{"formula": "o-hafnium oxide", "sg": "Pca2_1", "case": "nearest-neighbor C_O–C_O pair, charge +1, spin 1/2, on the O site with 4 Hf at a mean 2.18 Å and the O site with 4 Hf at a mean 2.18 Å, about C1 symmetry, nucleus: Hf with 6 O at 2.02 to 2.26 Å and 1 C at 2.43 Å, 2.43 Å from the atom with the most spin", "xc": "PBEsol on HSE06 geometries", "remark": "hardly checked against measurements for such a metal; the electron may be partly the host's own; the orbital term is left out, and may be large; the isotropic part lacks core polarization", "isotropic ¹⁷⁷Hf hyperfine coupling a [MHz]": -8.14, "axial ¹⁷⁷Hf hyperfine coupling b (A∥ = a + 2b) [MHz]": -0.45}
{"formula": "ordered Hf0.5Zr0.5O2", "sg": "Pc", "case": "nearest-neighbor Ga_Hf–F_O pair, polar orthorhombic phase, Hf and Zr in alternate (001) planes, charge -1, spin 1/2, on the O site with 2 Hf and 1 Zr at a mean 2.11 Å, about C1 symmetry, nucleus: Hf with 7 O at 2.04 to 2.26 Å, 3.5 Å from the atom with the most spin", "xc": "r²SCAN on HSE06 geometries", "remark": "this charge is never the stable one; the isotropic part lacks core polarization", "isotropic ¹⁷⁷Hf hyperfine coupling a [MHz]": 5.34, "axial ¹⁷⁷Hf hyperfine coupling b (A∥ = a + 2b) [MHz]": 0.52}